{"formula": "TiCr2", "sg": "Fd-3m", "case": "Li substituting for Ti, 1 in 8", "xc": "PBEsol+DMFT", "maximum long-time d-shell magnetic moment in the paramagnetic phase [μB]": 0.177, "largest equal-time local magnetic moment of any d shell [μB]": 2.006}
{"formula": "Sr2NiCuSb2", "sg": "P-6m2", "xc": "PBEsol+DMFT", "maximum long-time d-shell magnetic moment in the paramagnetic phase [μB]": 0.302, "largest equal-time local magnetic moment of any d shell [μB]": 0.939}
{"formula": "FeCoNi2", "sg": "P-3m1", "xc": "PBEsol+DMFT", "maximum long-time d-shell magnetic moment in the paramagnetic phase [μB]": 1.951, "largest equal-time local magnetic moment of any d shell [μB]": 2.453}
{"formula": "NiCo4", "sg": "C2/m", "xc": "PBEsol+DMFT", "maximum long-time d-shell magnetic moment in the paramagnetic phase [μB]": 0.737, "largest equal-time local magnetic moment of any d shell [μB]": 1.602, "quasi-particle mass in units of the bare band mass": 2.132}